Simulation summary

SrCa2As2 (P-3m1, trigonal), under biaxial strain of -1.2% in the (0001) plane | r2SCAN+D3(BJ)-ATM | average volume per atom 29.8 Å3/atom
YTa3Al8 (R3m, rhombohedral) | DFT (r2SCAN) | formation enthalpy -0.29 eV/atom
TaPtAl (F-43m, cubic), uniaxial strain ε = -2.4% along [110] | M06-2X | computed E_g (direct) 3.224 eV
MgInAlO4 (R3m, rhombohedral), uniaxial strain ε = +1% along [0001] | DFT (PBEsol) (remark: without LO-TO splitting) | highest optical phonon frequency at Γ 690 cm^-1
V6CN2 (P312, trigonal), with the lattice vectors of Ta6CN2 | DFT (PBEsol) | computed bandgap 0.00 eV
RuPb2 (I4/mcm, tetragonal) | PET-MAD-S 1.6 (machine-learned potential) (remark: without LO-TO splitting) | highest optical phonon frequency at Γ 164 cm^-1
LaCoNiP2 (I-4m2, tetragonal), under biaxial strain of +1% in the (001) plane | DFT (LDA) | average DOS within approximately ±0.2 eV of the Fermi level 1.050 states/eV per atom | degree of spin polarisation around E_F -14.61 % | largest on-site spin moment 0.364 μB
CsZnI3 (Cmc21, orthorhombic) | DFT (PBEsol) | formation enthalpy -1.18 eV/atom
B2 TiRu, under +4.5% shear between [001] and [110] | DFT (r2SCAN) | average DOS within approximately ±0.2 eV of the Fermi level 0.226 states/eV per atom | average electron speed at the Fermi level 7.468 10⁵ m/s | energy difference ΔE with respect to the unstrained lattice 8.363 meV atom⁻¹ | shear stress τ 4.097 GPa
SrSe3 (Pc, monoclinic) | DFT (LDA) | computed bandgap 0.46 eV
TiVGe2Si2 (F222, orthorhombic), with the lattice vectors of TiNbGe2Si2 | DFT (r2SCAN) | bulk resistivity at room temperature 23.3 μΩ cm
RbTlO2 (R-3m) | DFT (PBEsol) (remark: without LO-TO splitting) | highest optical phonon frequency at Γ 411 cm^-1
GaAl3AsSb3 (R3m, rhombohedral), uniaxial strain ε = -3% along [1-100] | hybrid DFT (HSE06) | computed E_g (direct) 0.771 eV
HfZr2Se3Te3 (P3m1, trigonal), pressurized to 4.5 GPa | rVV10 | softest optical mode frequency at q = 0 (negative if unstable) 29.83 cm^-1
ordered Mg0.8Zn0.2O (Immm, orthorhombic), pressurized to 6 GPa | B3LYP | computed bandgap 5.85 eV
TiPtS2Se2 (P-3m1, trigonal), pressurized to 1.5 GPa | r2SCAN+D3(BJ) | computed bandgap 0.00 eV
Sc2CdO4 (R3m, rhombohedral), with the lattice vectors of Sc2ZnO4 | hybrid DFT (HSE06) | average nearest-neighbor distance 2.028 Å | Cd-site bond length averaged over the 4 nearest neighbours 2.118 Å
BaSe2Te (Cc) | DFT (PBEsol) | static ε_r 18.4
Ba2GeTe2F2 (P-4m2, tetragonal) | LC-ωPBE | computed bandgap 4.95 eV
CdAl4As4Te (R3m, rhombohedral) | hybrid DFT (HSE06) | computed E_g (direct) 1.549 eV | m_h* (harmonic average over directions) 0.370 m_0
In2AlGaSe6 (P1, triclinic) | DFT (PBEsol) (remark: without LO-TO splitting) | highest optical phonon frequency at Γ 382 cm^-1
Nb2Fe3Sn2 (R3m, rhombohedral) | mBEEF | computed E_g (direct) 1.074 eV
Fr2Cs3RbH6 (Cm) | PET-MAD-S 1.6 (machine-learned potential) | average volume per atom 31.9 Å3/atom
HfTaMo2 (Fm-3m, cubic) | DFT (PBEsol) (remark: without LO-TO splitting) | highest optical phonon frequency at Γ 206 cm^-1